Calculated properties

| Crystal | Case | Functional | Remark | Minimum pseudocubic lattice parameter [Å] | Intermediate axis length of the pseudocubic unit cell [Å] | Longest pseudocubic lattice constant [Å] |
|---|---|---|---|---|---|---|
| ZrO₂ in the tetragonal P42/nmc structure with La replacing 12.5% of the cations and F replacing 6.25% of the anions | stress-free, one quasi-random Zr28La4O60F4 cell | GGA-PBEsol | not checked against measurements; the tetragonal cell is distorted, and is tetragonal only on average | 5.166 | 5.168 | 5.231 |
| Ba-doped polar orthorhombic ZrO₂ (Pca2₁) with Ba on 3.12% of cation sites and charge-compensating vacancies on 1.56% of O sites | clamped to the polar phase's (111) plane at +3% biaxial strain, in its own lowest orientation, one quasi-random Zr31BaO63 cell | r²SCAN | not checked against measurements | 5.141 | 5.170 | 5.381 |
| vacancy-compensated Al-doped Hf₀.₅Zr₀.₅O₂ (monoclinic, P21/c) with 6.25% Al on cation sites and 1.56% vacancies on O sites | clamped to the polar phase's (001) plane at +1% biaxial strain, in its own lowest orientation, one quasi-random Hf15Zr15Al2O63 cell | GGA-PBEsol | not checked against measurements | 5.065 | 5.154 | 5.283 |
| monoclinic (P21/c) HfO2 with Al on 12.5% of the cation sites and compensating vacancies on 3.12% of the O sites | clamped to the polar phase's (001) plane at 0% biaxial strain, in its own lowest orientation, one quasi-random Hf28Al4O62 cell | r²SCAN+rVV10 | not checked against measurements | 4.973 | 5.169 | 5.248 |
| polar orthorhombic ZrO₂ (space group 29) with a cation-site Si fraction of 6.25% | clamped to the polar phase's (001) plane at -3% biaxial strain, in its own lowest orientation, one quasi-random Zr30Si2O64 cell | GGA-PBEsol | not checked against measurements | 4.887 | 5.131 | 5.338 |
| monoclinic (P21/c) HfO2 with Ti on 25% of the cation sites | stress-free, one quasi-random Hf24Ti8O64 cell | r²SCAN+rVV10 | not checked against measurements | 5.018 | 5.110 | 5.223 |
| monoclinic (P21/c) Hf0.5Zr0.5O2 with Ce on 6.25% of the cation sites | clamped to the polar phase's (111) plane at +2% biaxial strain, in its own lowest orientation, one quasi-random Hf15Zr15Ce2O64 cell | r²SCAN+rVV10 | not checked against measurements | 4.985 | 5.135 | 5.343 |
| orthorhombic antipolar ZrO₂ (space group No. 61, Pbca) containing gallium on 3.12% and tantalum on 3.12% of its cation sites | stress-free, one quasi-random Zr30GaTaO64 cell | r²SCAN | not checked against measurements | 5.035 | 5.087 | 5.253 |
| tetragonal (P42/nmc) Hf0.5Zr0.5O2 with N on 1.56% of the anion sites and F on 1.56% of the anion sites | stress-free, one quasi-random Hf16Zr16O62NF cell | r²SCAN | not checked against measurements; the tetragonal cell is distorted, and is tetragonal only on average | 5.087 | 5.103 | 5.230 |
| yttrium and gallium co-doped monoclinic ZrO₂ (P21/c) on 3.12% and 3.12% of cation sites respectively, with 1.56% of O sites vacant for charge compensation | stress-free, one quasi-random Zr30YGaO63 cell | r²SCAN | not checked against measurements | 5.164 | 5.215 | 5.343 |
| polar orthorhombic (Pca21) Hf0.5Zr0.5O2 with Y on 6.25% of the cation sites and compensating vacancies on 1.56% of the O sites | clamped to the polar phase's (111) plane at -3% biaxial strain, in its own lowest orientation, one quasi-random Hf15Zr15Y2O63 cell | r²SCAN+rVV10 | not checked against measurements | 5.019 | 5.051 | 5.188 |
| non-polar Pbcn phase of HfO₂ | clamped to the polar phase's (001) plane at +1% biaxial strain, in its own lowest orientation | r²SCAN | not checked against measurements | 5.080 | 5.299 | 5.590 |